Calculated properties

## F2 O6 S2 Zn1 (No. 147)
DFT-r2SCAN results
mass per unit volume: 2.93 g/cc
E_compound − E_competing phases: -48 meV/atom
cohesive energy: 4.03 eV atom⁻¹

## KBa4O5 (Immm)
r2SCAN+rVV10 results
mass per unit volume: 5.40 g/cc
E_compound − E_competing phases: 58 meV/atom
cohesive energy: 4.86 eV atom⁻¹
DOS at E_F: 0.52 per eV per atom

## Bi2 Co1 Tb5 (No. 62)
DFT-r2SCAN results
mass per unit volume: 9.56 g/cc
E_compound − E_competing phases: -23 meV/atom
DOS at E_F: 0.56 per eV per atom

## Er1 Ge1 Rh1 (No. 62)
DFT-r2SCAN results
mass per unit volume: 10.43 g/cc
E_compound − E_competing phases: -32 meV/atom
DOS at E_F: 0.37 per eV per atom

## Co1 Ho5 Sb2 (No. 62)
r2SCAN+rVV10 results
mass per unit volume: 9.24 g/cc
E_compound − E_competing phases: -23 meV/atom
DOS at E_F: 0.55 per eV per atom

## Cs1 Cu1 O1 (No. 63)
DFT-r2SCAN results
mass per unit volume: 4.50 g/cc
E_compound − E_competing phases: -57 meV/atom
cohesive energy: 3.54 eV atom⁻¹

## CaB2C4 (Amm2)
r2SCAN+rVV10 results
mass per unit volume: 2.32 g/cc
E_compound − E_competing phases: -3 meV/atom
cohesive energy: 6.83 eV atom⁻¹

## HfTi3As2 (I4mm)
DFT-r2SCAN results
mass per unit volume: 7.83 g/cc
E_compound − E_competing phases: 15 meV/atom
DOS at E_F: 0.50 per eV per atom

## Co2 Pb1 Zr2 (No. 127)
DFT-r2SCAN results
mass per unit volume: 9.41 g/cc
E_compound − E_competing phases: 37 meV/atom
cohesive energy: 4.99 eV atom⁻¹
DOS at E_F: 0.27 per eV per atom

## langbeinite-type Ba2Zr2Si3O12
DFT-r2SCAN results
mass per unit volume: 4.42 g/cc
E_compound − E_competing phases: 23 meV/atom
cohesive energy: 6.70 eV atom⁻¹

## Zr7WMo8O32 (I-42m)
r2SCAN+U results
mass per unit volume: 6.94 g/cc
E_compound − E_competing phases: 49 meV/atom

## Ni3Ge4 (C2/m)
DFT-r2SCAN results
mass per unit volume: 7.88 g/cc
E_compound − E_competing phases: 37 meV/atom
cohesive energy: 4.40 eV atom⁻¹
DOS at E_F: 0.41 per eV per atom